Calculated properties

When K₂Mg₂SbBi (space group P4mm, #99) is calculated with PBE+D3(BJ), the CBM effective mass is 0.10 m_e. When ordered Hf₀.₇₅Zr₀.₂₅O₂ (space group P-42m, #111) (-3% axial strain along [001] at fixed cross-section) is calculated with GLLB-SC, the CBM effective mass is 1.06 m_e. When Ca₆O₄SeS (space group P-3m1, #164) is calculated with RPBE, the CBM effective mass is 0.49 m_e. We ran DFT (r2SCAN) on AlBN₂ (space group Pmc2₁, #26) (under uniaxial strain of +2% in the [100] direction) (remark: doubtful) and found that its CBM effective mass is 0.66 m_e. We ran DFT (PBE) on Cd3F2Br2Cl2 (space group Fmmm) (+0.5% uniaxial strain along [001]) and found that its CBM effective mass is 0.30 m_e. We ran DFT (PBE) on Ge7Si3 (space group R3m) (at 1 GPa) (remark: doubtful) and found that its CBM effective mass is 0.16 m_e. We ran RPBE on rutile SnO2 (space group P42/mnm) and found that its CBM effective mass is 0.16 m_e. As measured, it has an electron mass of 0.3 m_e (density-of-states). We ran DFT (PBEsol) on LiBO₂ (space group P2₁/c, #14) (biaxially strained by -0.5% in the (001) plane) and found that its CBM effective mass is 0.62 m_e. When Al₃SbAs₂ (space group I-4m2, #119) is calculated with PBE+D3(BJ) (remark: doubtful), the CBM effective mass is 0.34 m_e. When a 2D form of HfSnSeS₃ (uniaxial ΔL/L_0 = -1.6% along the in-plane direction orthogonal to a shortest lattice vector) is calculated with revPBE (remark: doubtful: the gap is so narrow that the bands may be inverted), the CBM effective mass is 0.32 m_e. We ran DFT (PBEsol) on ordered Sn₀.₅Si₀.₅O₂ (space group F-43m, #216) and found that its CBM effective mass is 0.48 m_e. We ran DFT (r2SCAN) on scandium gallium aluminum nitride (Sc₃GaAl₂N₆) (space group Amm2, #38) (biaxially strained by +2.4% in the (100) plane) and found that its CBM effective mass is 0.34 m_e. We ran TPSS on yttrium aluminum oxide (YAlO₃) (space group R3m, #160) (cell parameters taken from ScAlO₃) and found that its CBM effective mass is 0.67 m_e. We ran r²SCAN+D4 on B₂NP (space group Amm2, #38) (2 GPa) and found that its CBM effective mass is 0.42 m_e. When Au₂ZnSiS₄ (space group I-42m, #121) (2 GPa) is calculated with DFT (r2SCAN), the CBM effective mass is 0.16 m_e. We ran DFT (PBEsol) on AlScSi2O7 (space group C2) and found that its CBM effective mass is 1.49 m_e.